formula, space group, theory, mixing energy relative to Cu2ZnSnS2Se2 and Cu2ZnSnS2Te2 in the Fmm2 structure [meV/atom]
monoclinic SnZnCu2S2TeSe, "Cm, monoclinic", hybrid DFT (HSE06), 1.860